Calculated properties

Calculations on the reaction [C5H13O2Si]* + Mo(CO)6 → [C5H13O2Si]Mo(CO)5* + CO at a full inhibitor layer of trimethoxy(propyl)silane (bound by Si(nPr)(OMe)3 + H* → SiC5H13O2* + CH4O; 2.8 per nm²), less one molecule per cell, on amorphous SiO2 surface bearing 4.1 OH groups per nm² (surface cell area 1.45 nm²) with r2SCAN+rVV10 (remark: not checked against measurements; one patch of a glass that a learned potential made; the slab has a lower form) yield an ETS relative to the separated reactants of 0.88 eV, an Ea from the adsorbed state of 1.62 eV, a reaction energy from the separated reactants to the adsorbed products of 0.41 eV and an E(separated products) − E(separated reactants) of 0.60 eV.